- ordered ZnSe0.5Te0.5 (space group P3m1, #156): PBE0 calculated band gap 1.77 eV; vs experiment: ZnSe0.5Te0.5 (alloy, F-43m): band gap 2.3 eV
- Sc2Ge2Se5 (space group P-3m1): hybrid DFT (HSE06) calculated smallest direct gap 1.182 eV